InGa3AlN5 (Cm), neutral Ga vacancy (site 3 of 3), 30-atom cell, from the pure elements by MACE-MPA-0 (machine-learned potential) → ΔEf 6.59 eV
Al2GaInS6 (Cm) by PET-OMAD-S (machine-learned potential) → E_form -0.84 eV atom⁻¹
scandium orthoaluminate(11-20) (R3c), 7.5 Å thin film by LDA → CBM depth below vacuum 3.14 eV
Ni2PtMnMo4 (P4/mmm) by PBEsol → mean atomic volume 13.3 Å³/atom
Sn2GeSeTe2(11-20) (P3m1), 4.3 Å thin film by HSE06@PBE → E_vac − E_VBM 5.04 eV
BiNa, thin film exposing the (110) face, approximately 12 Å thick, {100} in cubic notation, with silver replacing the outermost sodium by RPBE (remark: doubtful) → D(E) averaged from about 0.2 eV below to about 0.2 eV above EF 0.539 states/eV per atom
β-plumbous oxide (Pbcm), two-dimensional structure, thickness of 2 layers by HSE06@PBE → E_vac − E_VBM 5.61 eV
MoW3Te8 (Pm) by LDA → D(E) averaged from about 0.4 eV below to about 0.4 eV above EF 0.315 states/eV per atom
Mo3TiN2 (Imm2) by MACE-MPA-0 (machine-learned potential) → mean atomic volume 12.1 Å³/atom
MoRe2O9 (Cmmm) by PBE (remark: doubtful) → D(E) averaged from about 0.4 eV below to about 0.4 eV above EF 0.291 states/eV per atom
WMoS2Se2, Bi substituting for Se (next to 1 Mo and 2 W) in a sheet, 1 in 12 by r2SCAN → total spin magnetic moment of the cell 1 μ_B, maximum site-projected spin moment 0.138 μ_B
LiAgF4 (P21/c), (001) surface, 8.1 Å film by PBEsol → CBM depth below vacuum 7.63 eV
MoB2, (11-20) film, about 11 Å thick, with W for the outermost Mo by PBEsol → work function Φ 5.32 eV
NbTaSc2N4O2 (Amm2) by MACE-MPA-0+D3(BJ) (machine-learned potential) → E_form -1.90 eV atom⁻¹
GeSi5N8 (Pm), C substituting for N (site 6 of 8), 1 in 16 by HSE06@PBE → theoretical widest gap in the density of states around EF 2.868 eV, theoretical E_gap (HOMO-LUMO) 1.812 eV, total spin magnetic moment of the cell 1 μ_B, maximum site-projected spin moment 0.226 μ_B
InB2N3 (Cm) by PBE → mean atomic volume 11.0 Å³/atom
calcite calcium carbonate by PBEsol+D3 (remark: doubtful) → electron effective mass m* 2.25 m_0
fcc scandium, substitutional tantalum impurity (TaSc), substituted fraction x = 1/27 by PBEsol → substitutional energy 0.45 eV
PbFCl-type zirconium oxide sulfide(100), 9.0 Å thin film by PBEsol0 → theoretical band-gap energy 3.14 eV
GaNaSe2(101) (I4/mcm), 9.9 Å thin film by PBE → surface energy 0.39 J/m^2
MgHgZnS3 (P3m1), (11-20) surface, 6.0 Å film by PBE → surface energy 0.46 J/m^2
KC(100) (Immm), 11.7 Å thin film by PBE+D3(BJ) → theoretical band-gap energy 2.84 eV
Nb3Ta2ZrN6 (Cm) by r2SCAN → D(E) averaged from about 0.4 eV below to about 0.4 eV above EF 0.268 states/eV per atom
NbTaC2(110) (P4/mmm), 4.4 Å thin film by RPBE → work function Φ 3.02 eV